DFT results

crystal & space group & case & functional & hole effective mass m_h* harmonically averaged over directions [m₀] \\
\hline
HfZrO4 & R-3m & - & rSCAN & 0.717 \\
Rb₂GeSe₃ & C2/m, No. 12 & +1.5% biaxial strain parallel to (001) & DFT (LDA) & 1.708 \\